[harmonic transition-state theory on optB88-vdW//rev-vdW-DF2] the reaction MoO2* → MoO* + O* on Mo(110) precovered with 10.7 O per nm², 1.12 nm² cell (remark: the same calculation in rev-vdW-DF2 missed its lab check on clean surfaces' barriers; the layer rearranges into a higher form than its reference, and a lower one may exist; the layer has a lower arrangement that the search missed; the barrier may be too high, as the path starts above the reactants' lowest state; the saddle has no imaginary mode on a rigid slab; the barrier may be too low, as DFT didn't follow the whole path): log10 of the forward rate constant in s⁻¹ at 200 °C = 2.8, log10 of the forward rate constant in s⁻¹ at 300 °C = 4.4, log10 of the forward rate constant in s⁻¹ at 400 °C = 5.5
[DFT-LDA] wurtzite AlN with B on 8.33% of the cation sites, (0001) film at -2% biaxial strain, one quasi-random Al44B4N48 cell (remark: not checked against measurements): cell parameter a = 2.985 Å, c-axis length = 4.933 Å
[RPBE//rev-vdW-DF2] the reaction CCC* → C2* + C* on Al-terminated Al3Ta(110) (remark: not checked against measurements): reaction energy for separately adsorbed reactants and products = 2.16 eV
[r2SCAN ΔSCF on r2SCAN+rVV10 geometries] clean RuAl(110), C atom (bonded to H and 2 C, and to Ru of the surface) of intact adsorbed acetylacetone (enol), coverage = 1.00/nm2 (remark: not checked against measurements): core-level C 1s binding-energy shift (relative to C bonded to H and 2 C in gaseous Hacac, after adding the adsorbate-free surface's work function) = -1.12 eV, initial-state part of the C 1s shift (relative to C bonded to H and 2 C in gaseous Hacac, after adding the adsorbate-free surface's work function) = 1.67 eV, final-state (screening) part of the C 1s shift (relative to C bonded to H and 2 C in gaseous Hacac, after adding the adsorbate-free surface's work function) = -2.79 eV
[ωB97M(2)//PBE0-D3(BJ)] gas-phase reaction P(iBu)3 → P(iBu)2 + iBu: bond dissociation enthalpy at 298 K = 306.9 kJ mol⁻¹
[transition-state theory on r2SCAN+rVV10] amorphous Al2O3 with 7.2×10¹⁴ OH/cm², reaction OH* + aniline → NHPh* + H2O, lateral cell area 1.11 nm², under 10 Pa of gas (remark: not checked against measurements; one patch of a glass that a learned potential made; the slab has a lower form): Arrhenius desorption energy E_des of the gaseous product, T = 250 °C = 0.51 eV, log10 A (s⁻¹) for desorption of the gaseous product at 250 °C = 15.7, decadic logarithm of the rate constant for release of the gaseous product from the surface in s⁻¹ at 250 °C = 10.8
[optB88-vdW//rev-vdW-DF2] PF2* dissociation to PF* + F* at the (111) surface of iridium (remark: the same calculation in rev-vdW-DF2 missed its lab check): activation energy (E_a) relative to the adsorbed reactant state = 1.00 eV
[transition-state theory on rev-vdW-DF2//r2SCAN+rVV10] amorphous TiO2 with 4.1×10¹⁴ OH/cm², reaction MoO2Cl2 → MoO2Cl* + Cl*, lateral cell area 1.46 nm², under 10 Pa of gas (remark: this method missed its lab check on sticking probabilities; one patch of a glass that a learned potential made; the product can fall back, so it assumes a further step that takes 1 s; with estimated vibrations): log10 of the net rate per site in s⁻¹ at 150 °C, for this reaction in the absence of competing ones = -5.0, log10 of the net rate per site in s⁻¹ at 250 °C, for this reaction in the absence of competing ones = -6.8, log10 of the net rate per site in s⁻¹ at 350 °C, for this reaction in the absence of competing ones = -7.9, log10 of the net rate per site in s⁻¹ at 450 °C, for this reaction in the absence of competing ones = -8.8
[r2SCAN with half a core hole] amorphous InZnO_x (In/Zn = 1/1), mean spectrum of 8 random O atoms, melt-quench model no. 1, without defects, 1 eV smearing, energy calibration from the experimental ZnO peak position (remark: such values missed their lab check; a learned potential made the glass): O K-edge absorption onset at a cross section of 0.25 Mb = 531.22 eV, spectral centroid E_c of the oxygen K-edge absorption in the range 528 to 548 eV = 538.50 eV, position of the 1st of 2 absorption peaks at the O K edge = 533.6 eV, hν at the 2nd of 2 O K-edge absorption maxima = 538.1 eV
[HSE06 ΔSCF on r2SCAN+rVV10 geometries] gaseous tris(acetylacetonato)cobalt (Co(acac)3), O atom (bonded to C and Co; one of 6 alike), molecule in vacuo: O 1s photoelectron peak position on a vacuum-referenced binding-energy scale calibrated with one experimental line = 536.61 eV, O 1s CLS relative to O coordinated to 2 H in an isolated H2O molecule = -3.29 eV
[r2SCAN+rVV10] amorphous SiO2 dried to 1.4 free OH per nm², with strained Si atoms exposed, reaction O-H* + PH3 → O-PH2* + H2, simulation cell cross-section 1.45 nm² (remark: this method missed its lab check on barriers; one patch of a glass that a learned potential made; other bonds change too; the slab has a lower form): transition-state energy relative to the adsorbed state = 3.25 eV, saddle-point energy relative to the isolated reactants = 2.59 eV
[ωB97M-V/C-PCM//B3LYP-D4] neutral Si–N hydrolysis of Si(NHSiH3)(NH2)2-NH2 (Si3N4 cluster model) in water, microsolvated by 3 additional waters, in pure water, associative channel (remark: this method missed its lab check; the change with temperature is unreliable; ωB97M-V's Si-N barriers are far below those from measured etch rates): log10 of the Eyring rate constant per bond (s⁻¹) in pure water at 80 °C = -0.5, log10 of the Eyring rate constant per bond (s⁻¹) in pure water at 160 °C = 0.5
[HSE06-D3(BJ)//r2SCAN+rVV10 with a ωB97M-V cluster correction] Si(100)-(2×1) with a monolayer of hydrogen (one H on every dimerized Si), reaction Si-H* + AlMe2(OiPr) → Si-Me* + AlHMe(OiPr) (ligand's swap with surface hydrogen), slab area 1.18 nm² per cell (remark: not checked against measurements): binding energy of the reactant to the surface (negative if bound) = -0.61 eV, ΔE from infinitely separated reactants to infinitely separated products = -0.02 eV, ΔE_rxn from separated reactants to products still adsorbed on the surface = -0.43 eV, gaseous product desorption energy = 0.41 eV
[ωB97X-D3(BJ)] gaseous LuF3⁺, doublet, cation of: lutetium trifluoride: zero-point energy correction = 0.131 eV
[rev-vdW-DF2] Ni(CO)4 on the Al/Ni-terminated (110) surface of NiAl at an initial CO coverage of 4.3 nm⁻², cell cross-section 0.94 nm^2 (remark: this method missed its lab check on clean surfaces; an adsorbed state may be short-lived; it may split as it lands): surface binding energy of the adsorbate, E_b (negative if bound) = -0.43 eV, adsorption energy relative to that on the clean surface (positive = destabilized) = 0.12 eV
[HSE06 hybrid DFT] Ce-doped polar orthorhombic ZrO2 (Pca2₁) with Ce on 18.8% of cation sites, at zero stress, single quasirandom Zr26Ce6O64 supercell without domain walls, tensor axes: 1 long axis, 3 along P (P = 0 in fluorite) (remark: not checked against measurements): second-order elastic constant C11 = 308 GPa, second-order elastic constant C22 = 398 GPa, second-order elastic constant C33 = 396 GPa, second-order elastic constant C23 = 142 GPa, second-order elastic constant C13 = 103 GPa, second-order elastic constant C12 = 129 GPa